Computed values

| Compound | Space group | Case | Method | Remark | Result | expt. |
|---|---|---|---|---|---|---|
| Ta2CSeTe | - | sheet, two layers, parallel, Te over Ta | LDA (VWN) | - | calculated VBM–CBM gap 0.00 eV | - |
| CoMnGe | P6₃/mmc, no. 194 | - | HSEsol | - | calculated VBM–CBM gap 0.00 eV | - |
| Pt₂FeV | P4/mmm, no. 123 | - | TPSS | doubtful: the run may have ended in a false, metastable or unconverged electronic or spin state | average DOS within approximately ±0.4 eV of the Fermi level 1.133 states/eV per atom; DOS spin polarization near EF 31.46 %; largest on-site spin moment 0.515 μ_B | - |
| In₂SeS | - | sheet, two layers, parallel, S over In | HSE06@PBE | - | calculated Eg^dir 1.908 eV | - |
| AlB2-type zirconium diboride | - | - | LDA | - | formation enthalpy -1.14 eV per atom | formation enthalpy = -322.59 kJ/mol (298 K) |
| NiCrBaAs₂ | I-4m2, no. 119 | - | LDA | - | average DOS within approximately ±0.4 eV of the Fermi level 0.637 states/eV per atom; DOS spin polarization near EF 25.88 %; largest on-site spin moment 2.185 μ_B | - |
| Al₂Pd | Fm-3m, no. 225 | - | MACE-MPA-0 (machine-learned potential) | - | mean atomic volume 17.3 Å^3/atom | - |
| YSiGe | P6/mmm | 2 + 2 superlattice | HSE06 | - | formation enthalpy -0.50 eV per atom | - |
| Mn₂Mo₂VTaGe₂ | P-4m2, no. 115 | 2 + 2 superlattice | r2SCAN | doubtful | magnetization M 0.50 μB/atom | - |
| BiSr₂Br | R-3m, no. 166 | - | r2SCAN | - | average electron effective mass 0.21 m₀ | - |
| bct tin | I4/mmm, no. 139 | - | HSE12s | - | average DOS within approximately ±0.4 eV of the Fermi level 0.481 states/eV per atom | - |
| HfSiC₂ | Pmc2₁, no. 26 | - | rSCAN | doubtful: it includes the strain energy of another functional's geometry | formation enthalpy -0.30 eV per atom | - |
| InTi₃N | Pm-3m, no. 221 | - | PBEsol | - | formation enthalpy -1.00 eV per atom | - |
| Ge₄SeSTe₂ | Pm, no. 6 | 2 + 2 superlattice | rev-vdW-DF2 | - | optical absorption threshold at 10 per micron 0.892 eV; reflectivity R(λ = 589 nm) 50.95 %; n at 589 nm 4.842; k (589 nm) 2.315; n at 193 nm 0.941; k (193 nm) 1.971 | - |
| SnAlAu | P4₂/mmc, no. 131 | 1 + 1 superlattice | PBEsol | - | mean atomic volume 21.5 Å^3/atom | - |
| Hf₂CSe | R3m, no. 160 | - | HSE06 | - | mean atomic volume 15.8 Å^3/atom | - |